DFT results

Task: estimate the HSE06 result for N replacing O in LaAlO glass (atomic ratio La:Al:O = 20:20:60) (average over sites) (remark: this method missed its lab check; a learned potential made the glass; only 3 of 6 sites gave a value).
Answer: vertical level above valence band (charge 0 to +1) -0.06 eV and vertical level below conduction band (charge 0 to +1) 5.31 eV

Q: What does HSE06 give for P on Ga's site in amorphous Ga2O3 (mean over sites) (remark: this method missed its lab check; a learned potential made the glass; only 2 of 6 sites gave a value)?
A: The vertical level above valence band (charge +1 to +2) is 0.57 eV and the vertical level below conduction band (charge +1 to +2) is 3.21 eV.